Simulation summary

surface reaction (CH3)2NNH2* → CH3N(CH2)NH2* + H* on the (111) face of rhodium at an initial methylcyclopentadienyl (MeCp) coverage of 1.9 nm⁻², A = 1.57 nm² by rev-vdW-DF2 → C-H separation at the saddle point for the dissociating bond 1.55 angstrom, ν‡ (magnitude of the imaginary frequency, fixed slab) 916 1/cm, net atomic Bader charges summed over the adsorbate in the transition state 0.12 e, zero-point energy correction to the forward activation energy -0.16 eV
the reaction Ru(C6H6)(chd)* → Ru(cyclo[CCHCHCHCHCH])(chd)* + H* on Ru(10-15) precovered with 1.2 chd per nm², 1.69 nm² cell, chd: 1,3-cyclohexadiene by rev-vdW-DF2 → C-H separation at the saddle point for the dissociating bond 1.66 angstrom, ν‡ (magnitude of the imaginary frequency, fixed slab) 594 1/cm, net atomic Bader charges summed over the adsorbate in the transition state -0.83 e, zero-point energy correction to the forward activation energy -0.19 eV
elementary step HCOOH(ad) → COOH(ad) + H(ad) on acac-modified Ir(111) (ligand density 3.1 nm⁻²), 1.61 nm² cell, acac: acetylacetonate by rev-vdW-DF2 (remark: the layer has a lower arrangement that the search missed; counts from the reactant's rearranged layer; the top may be too high, as its layer is in a higher form than the reactant's; the search may have missed a lower arrangement of the layer) → C-H separation at the saddle point for the dissociating bond 1.32 angstrom, ν‡ (magnitude of the imaginary frequency, fixed slab) 817 1/cm, net atomic Bader charges summed over the adsorbate in the transition state -0.48 e, zero-point energy correction to the forward activation energy -0.16 eV